Crystal & Symmetry & Case & Functional & Remark & Result \\
\hline
MoSi2 & I4/mmm & free-standing 0.59 nm thick (101) film, 6 atomic layers, both faces Si-terminated and cut 0.99 Å above the next Mo layer, with 7.4 H atoms/nm² adsorbed in an ordered layer on the top face, 300 K, current along [010] & PBEsol on rescaled r2SCAN geometries & not checked against measurements & ballistic conductance per width G/W at -0.2 eV relative to the Fermi level 3.22 G₀/nm; ballistic conductance per width G/W at -0.1 eV relative to the Fermi level 3.12 G₀/nm; ballistic conductance per width G/W at +0.1 eV relative to the Fermi level 3.75 G₀/nm; ballistic conductance per width G/W at +0.2 eV relative to the Fermi level 3.09 G₀/nm \\
bare TiN(100) surface & - & reaction MoOCl4 → MoOCl3* + Cl* at a full inhibitor layer of butanal (bound by butanal → C4H7O* + ½ H2; 5.6 per nm²), less one molecule per cell,, 1.78 nm² cell & rev-vdW-DF2//r2SCAN+rVV10 & not checked against measurements; from a constrained structure, not a true saddle & E$_{TS}$ relative to the separated reactants -2.31 eV; ΔE$_{TS}$, inhibited minus uninhibited surface, each at its best site 2.15 eV \\
cubic Cu (copper) & Fm$\bar{3}$m & Cr substituting for Cu at the (111) coherent twin boundary & PBEsol on r2SCAN geometries & not checked against measurements & segregation energy at the site closest to the fault plane (negative = bound) 0.010 eV; segregation energy at the lowest-energy site near the fault (negative = bound) -0.002 eV \\
gaseous RhF2(NH2)⁺ & - & quartet, cation of: amidodifluororhodium & ωB97X-D3(BJ) & a ground state's spin is unsure & zero-point vibrational energy 0.792 eV; harmonic wavenumber of the lowest-frequency vibration 163 cm-1; harmonic wavenumber of the highest-frequency mode 3566 cm-1 \\